DFT results

* tetragonal Li4Pd3Bi3 (No. 119): r2SCAN meta-GGA average volume per atom 20 Å3/atom